DFT results

When the band of the antisymmetric C-H stretch of CH3 bonded to N (2 modes per cell) at the reacting site before the step SiMe3* → SiMe2* + Me* (earlier: SiMe3(NMe2) dissociates at its bond to NMe2) on clean (0001) surface of ruthenium (cell covering 1.0 square nanometres) is calculated with PBEsol, the ⟨d⟩ of the stretching bonds is 1.110 angstrom.
When amorphous Ta36Ti54N10 (melt-quenched) is calculated with r²SCAN on PBEsol geometries (remark: a learned potential made the glass), the g(E$_F$) is 0.96 states/(eV atom).
When the reaction O-AlEt2* + H2O2 → O-AlEt(OOH)* + C2H6 (co-reactant's ligand exchange; following O-H* + AlEt3 → O-AlEt2* + C2H6; the grafted Al is bonded to one O and one OH of the surface) on α-cristobalite SiO$_2$(101) at a hydroxyl coverage of 4.9 nm⁻² (one OH per silanol Si) (calculated in a cell of 1.63 square nanometers) is calculated with rev-vdW-DF2//r²SCAN+rVV10 (remark: not checked against measurements; includes a rearrangement after desorption), the desorption energy of the gas-phase product is -0.10 eV.
When a defect pair of magnesium on the aluminum site and magnesium on the aluminum site in α-alumina (R-3c) (charge 0, spin 1, about Ci symmetry, nucleus: O with 4 Al at 1.87 to 2.04 Å, 2.51 Å from the atom with the most spin, mean of 2 alike) is calculated with HSE06, the ¹⁷O A$_{iso}$ is -8.22 MHz, the anisotropic ¹⁷O hyperfine coupling constant b (A∥ = a + 2b) is -11.5 MHz, the local spin population from Voronoi analysis is 0.131 electrons, the s contribution to the site's PAW-sphere spin magnetisation is 0.003 electrons and the p-orbital spin population in the atom's PAW sphere is 0.117 electrons.
When a Ga atom (neighbours O at 1.86, 1.86 and 1.87 Å; H at 1.56 Å; nearest metal Ga at 2.96 Å; 1.56 Å from the defect) at an O vacancy holding one H (charge +1; as H on metal; the missing O was bonded to 3 Ga; nearest metals Ga at 1.9 Å, Ga at 2.2 Å, Ga at 2.2 Å, Ga at 3.2 Å and Ga at 3.4 Å) in a-Ga$_2$O$_3$ is calculated with r²SCAN (remark: not checked against measurements; a learned potential made the glass; without the cell's charged background, about 0.2 eV higher per unit of positive charge; with the core hole its sign may differ), the ΔE$_B$(Ga 1s, initial state) with respect to the pristine-film Ga average is 0.20 eV and the initial-state contribution to the Ga 1s binding energy shift, referenced to the same atom with no defect present is -0.01 eV.
We ran HSE06 on N on O's site with added H near the interface of amorphous SiO2 on β-Ga2O3(-201) (depth 3.1 Å in β-Ga$_2$O$_3$ (from interface 1)) (remark: one site in one model; the passivant doesn't stay bonded at the defect) and found that its M$_{tot}$ (spin) for charge state +2 is 0.00 μ_B.
When the band of the bend of OH bonded to two Zn (the lower in wavenumber of 2 such; one mode per cell) at the reacting site before the step O-AlCl2* + H2O → O-AlCl(OH)* + HCl (earlier: AlCl3 monomer binds at O-H and loses Cl as HCl) on amorphous InGaZnO$_4$ with a surface OH density of 6.9 nm⁻² (cell covering 1.2 square nanometres) is calculated with r²SCAN+rVV10 (remark: not checked against measurements; one small patch, and a learned potential made the glass), the infrared intensity I$_⊥$ (per cell, field perpendicular to the surface plane) is 0.5 km/mol.
When Br$_\text{i}$ diffusion in fluorite calcium fluoride (path: the lowest for long-range travel within one plane, charge -1) is calculated with r²SCAN (remark: a rival form or path lies close; not checked against measurements), the activation energy for migration in the most favorable orientation, (001) biaxial strain of +2% is 0.333 eV and the diffusion barrier for the most favourable orientation under uniaxial [110] loading, strain +1% is 0.295 eV.